First-principles data

[PET-OMat-S (machine-learned potential)] FeCo2Pd (space group P4mm), +1.2% (110) biaxial strain: volume = 12.4 Å^3/atom
[DFT-LDA] Al6PAs3Sb2 (space group Pmm2), -1.2% uniaxial deformation along [010]: E(ε) − E(0) = 1.129 meV/atom, uniaxial stress σ (positive in tension) = -1.224 GPa
[PET-OMAD-S (machine-learned potential)] CdGePAs (space group R3m), [0001] axis strained by -3%, remaining dimensions unchanged: E(ε) − E(0) = 7.547 meV/atom, uniaxial stress σ (positive in tension) = -3.395 GPa
[GW (G0W0 from PBE)] rutile tin dioxide (space group P4_2/mnm), +1.5% (110) biaxial strain: theoretical E_g^dir = 2.114 eV [measured: unstrained SnO2 (rutile, P42/mnm): band gap 3.5 eV]
[DFT (PBE)] MgZn2HgSe4 (space group Pmm2): lowest optical phonon frequency at Γ (imaginary shown as negative) = 28.25 1/cm
[DFT (PBE)] Nb2VN3 (space group P-3m1): electronic density of states near the Fermi level (within about 0.2 eV) = 0.603 states/eV per atom
[DFT (PBEsol)] Mn2FePtNi4 (space group Pmm2), -1.5% (010) biaxial strain: volume = 11.3 Å^3/atom
[DFT-LDA] InGaN2 (space group P3m1), under +2.4% shear between [0001] and [1-100]: m_e* = 0.07 m₀
[MACE-MPA-0+D3(BJ) (machine-learned potential)] Ba2CaTi3O9 (space group P-3m1): lowest optical phonon frequency at Γ (imaginary shown as negative) = -144.2 1/cm
[DFT (PBEsol)] HfWTi2O8 (space group Pmmm): enthalpy of formation = -2.88 eV per atom
[PET-OMat-S (machine-learned potential)] Bi2SbAsSe3Te3, two-dimensional crystal, +2% equibiaxial in-plane strain: E(ε) − E(0) = 4.973 meV/atom, mean in-plane 2D stress (positive = tensile) = 1.239 N/m
[DFT (PBEsol)] ZrSi3O8 (space group R3m): volume = 20.0 Å^3/atom